Computed values

DFT (r2SCAN) gives Zr6AgO (P-1) a N(EF) of 0.85 per eV per atom.
DFT (r2SCAN) gives Rh3Pt5 (P4/mmm) a N(EF) of 1.24 per eV per atom.
DFT (r2SCAN) gives Zr2V3Co (Amm2) a N(EF) of 0.92 per eV per atom.
r2SCAN+rVV10 predicts that InZr4S8 (R-3m) has a N(EF) of 0.30 per eV per atom.
r2SCAN+rVV10 gives SnIrSe4 (C2/m) a N(EF) of 0.63 per eV per atom.
DFT (r2SCAN) predicts that Pd6GaGe (I-42m) has a N(EF) of 0.42 per eV per atom.
DFT (r2SCAN) gives La2Ni7Al3 (P2/m) a N(EF) of 0.66 per eV per atom.
DFT (r2SCAN) gives LaPd2P (Cmcm) a N(EF) of 0.66 per eV per atom.
DFT (r2SCAN) gives Sr2Pt4Zn3In (P-4m2) a N(EF) of 0.33 per eV per atom.
DFT (r2SCAN) gives ScPd2Ag (P4/mmm) a N(EF) of 0.21 per eV per atom.
DFT (r2SCAN) predicts that Cu2InGe (P2_1/m) has a N(EF) of 0.30 per eV per atom.
r2SCAN+rVV10 gives La4PtTe3 (Cmmm) a N(EF) of 0.65 per eV per atom.